First-principles data

Task: estimate the PBEsol on HSE06 geometries result for a Co dopant on a Ti site (CoTi) in anatase (titania) (charge +2, spin 3/2, about C1 symmetry) (remark: a lower, rearranged state exists; another electronic state than HSE06's).
Answer: net spin magnetization summed over all Co sites 1.12 electrons, net spin magnetization summed over all O sites 1.91 electrons and net spin magnetization summed over all Ti sites -0.04 electrons

Task: estimate the HSE06 result for the Co interstitial (Co(i)) in alpha-germanium (at the measured lattice, charge +1, spin 1, about Td symmetry).
Answer: net spin magnetization summed over all Co sites 1.89 electrons and net spin magnetization summed over all Ge sites 0.11 electrons